DFT results

Compound & Space group & Case & Functional & Remark & Result \\
\hline
F occupying the oxygen site in a-In$_{2}$O$_{3}$ & - & at an O site originally bonded to In at 2.17 Å, In at 2.18 Å, In at 2.29 Å, In at 2.37 Å & HSE06 (relaxed in HSE06) & a learned potential made the glass; not checked against measurements; one site in one model & energy of reaction of ½F$_{2}$ with the oxygen vacancy of charge +2 to give a filled site of charge +1 (Fermi level at the bottom of the conduction band, negative if energetically favourable) -3.53 eV \\
W & Im-3m & Ta on W's site at the top of the slip by 1/2[1-11] on (110) & PBEsol on r2SCAN geometries & not checked against measurements & segregation energy at the site closest to the fault plane (negative = bound) 0.006 eV \\
clean (0001) facet of α-phase Al$_{2}$O$_{3}$ & - & ordered monolayer of the carboxylic acid C11H5F17O2 (R-COOH → RCOO* + H*, R = 1H,1H,2H,2H-perfluorodecyl, H* on a surface anion), 3.41 molecules per nm², 2 per cell & rev-vdW-DF2 & this kind of calculation missed its lab check; such changes were mostly too negative; includes a rearrangement of the surface & ΔΦ (vacuum level shift, no band bending) 0.63 eV \\
system of one NH$_{3}$ molecule and an unsupported graphene layer with a naphthalene-like C10 unit cut out and each of the 8 rim atoms functionalized with one H & - & - & r2SCAN+rVV10 & - & ZPE correction to the energy of the transition state for passing through, relative to the free gas 0.060 eV \\